1. TiMnFe2Ni4Sb4 (P-42m), (101) surface: r2SCAN (remark: on the TiFeNi2Sb2 side of (101), next to Ni and Ti) NH3 dissociated-state energy with the fragments next to each other (r2SCAN meta-GGA) -2.18 eV
2. rocksalt europium monoxide (1 0 0) surface: r2SCAN (remark: on (100), N next to Eu, H to O) NH3 dissociated-state energy with the fragments next to each other (r2SCAN meta-GGA) 0.02 eV
3. Nd5NSe4 (R-3m), (10-110) surface: r2SCAN (remark: on (1 0 −1 10), N next to Nd, H to N) NH3 dissociated-state energy with the fragments next to each other (r2SCAN meta-GGA) -1.61 eV
4. Ca2HgGa (Pmc21), (011) surface: r2SCAN (remark: on the second side of (011), N next to Ca, H to Ga) NH3 dissociated-state energy with the fragments next to each other (r2SCAN meta-GGA) -1.48 eV
5. YHfN2 (R-3m), (10-14) surface: r2SCAN (remark: on (10−14), N next to Y, H to N) NH3 dissociated-state energy with the fragments next to each other (r2SCAN meta-GGA) -0.79 eV
6. monoclinic SrYZr8C3N7 (1 1 3) surface (P2/m): r2SCAN (remark: on (113), N next to Sr and Y, H to N) NH3 dissociated-state energy with the fragments next to each other (r2SCAN meta-GGA) -1.48 eV
7. tetragonal ThAu2AlSi (1 0 3) surface (P4/nmm): r2SCAN (remark: on (103), nearest to Al) NH3 dissociated-state energy with the fragments next to each other (r2SCAN meta-GGA) -2.25 eV
8. orthorhombic CaEu2As4 (3 1 1) surface (Fdd2): r2SCAN (remark: on the As side of (311), N next to Ca and Eu, H to As) NH3 dissociated-state energy with the fragments next to each other (r2SCAN meta-GGA) -0.37 eV
9. orthorhombic UZr3C4 (0 2 1) surface (Cmmm): r2SCAN (remark: on (021), N next to U, H to C) NH3 dissociated-state energy with the fragments next to each other (r2SCAN meta-GGA) -0.87 eV
10. Nb7As2S14 (P21), (010) surface: r2SCAN (remark: on the second side of (010), nearest to As and S) NH3 dissociated-state energy with the fragments next to each other (r2SCAN meta-GGA) 0.74 eV
11. Sr2Zn2SnSi (Pmmn), (011) surface: r2SCAN (remark: on (011), N next to Sr and Zn, H to Sn) NH3 dissociated-state energy with the fragments next to each other (r2SCAN meta-GGA) -1.33 eV
12. rhombohedral Y2Al2Si2As (01-15) surface (R-3m): r2SCAN (remark: on (01−15), N next to Al, H to Si and Y) NH3 dissociated-state energy with the fragments next to each other (r2SCAN meta-GGA) -0.72 eV